Simulation summary

formula, case, method, remark, result
lone Pt adatom at a square-microfaceted A step on Al(111), -, PBEsol, "the same calculation in r2SCAN+rVV10 missed its lab check on barriers; the adatom is metastable, as it's lower once it enters or rearranges the surface; it may sink or react before it hops", hopping barrier on the upper terrace 0.156 eV; hopping barrier along the step's foot 0.614 eV
surface formed by adsorbing HCl on bare GaAs(110) at an areal density of 6.7 nm⁻², "removal of one surface atom as GaCl(g), A = 1.35 nm² per surface cell", rev-vdW-DF2//r²SCAN+rVV10, "not checked against measurements; a rebuilt layer, which a real surface needn't reach; an upper bound", "removal energy (at the easiest site found, with any ligands taken from the surface) 1.69 eV"
wurtzite ZnO with Li on 16.7% of the cation sites and In on 16.7% of the cation sites, "stress-free, one quasi-random Zn32Li8In8O48 cell, uniform polarization reversal through the layered hexagonal structure", r2SCAN, the same calculation in r2SCAN+rVV10 missed its lab check; real films switch at far lower fields, intrinsic coercive field from the path's steepest slope (forward) 8.4 MV/cm; intrinsic coercive field from the path's steepest slope (backward) 7.4 MV/cm
the reaction Zn(C2H5)2* → Zn(C2H5)* + C2H5* on Ru(0001) precovered with 15.7 Zn per nm², 1.02 nm² cell, RPBE//rev-vdW-DF2, the clean surface's value is doubtful, "energy of the transition state less that on the clean surface, both relative to the gas 0.59 eV"
monoclinic zirconium(IV) oxide, "complex formed by a Ti atom occupying a Zr lattice site and a vacant O site, charge +1, spin 1/2, on the O site with 3 Zr at a mean 2.09 Å, about C1 symmetry, nucleus: O with 2 Zr at 2.00 to 2.12 Å and 1 Ti at 2.11 Å, 2.11 Å from the atom with the most spin", HSE06, "the sign means little, as η is near 1", quadrupole coupling eQVzz/h of ¹⁷O 1.82 MHz; field-gradient asymmetry η 0.96
"Si0.5Ge0.5(100), mixed dimers with OH on Si and H on Ge, on alternate sides of the dimer row", "recoil ejection of Si(OH) from the surface, outward momentum normal to the surface imparted to the entire Si(OH) moiety, attached via 3 Si–Ge bonds with its Si lying 2.10 Å beneath the topmost atom, 1.22 nm² simulation cell, 0 K", r2SCAN, Bader's method divides the host's own bonds unreliably, Bader charge of the kicked Si (before the kick) 1.16 e; mean Bader charge of the Ge bonded to it (before the kick) -0.14 e
reaction TiF4* + H* → TiF3* + HF* on Al-terminated γ-TiAl(110) precovered with 8.8 H per nm², lateral cell area: 1.37 nm², r²SCAN+rVV10//rev-vdW-DF2, "the same calculation in rev-vdW-DF2 missed its lab check on clean surfaces' barriers; the energy of spin polarization is rev-vdW-DF2's; a lower path, on which other bonds change too, may exist; only an estimate, as no saddle converged; the slab's lower magnetic state isn't used", "activation barrier from the separately adsorbed reactants 2.48 eV; energy of the transition state less that on the clean surface, both relative to the gas 0.12 eV"
gas-phase reaction [Sc(SiH3)3]2 → 2 Sc(SiH3)3, -, a collision-limit estimate on PBE0-D3(BJ), not checked against measurements, log10 of an upper bound on the high-pressure rate constant in s⁻¹ (200 °C) -18.8; log10 of an upper bound on the high-pressure rate constant in s⁻¹ (300 °C) -11.7; log10 of an upper bound on the high-pressure rate constant in s⁻¹ (400 °C) -6.8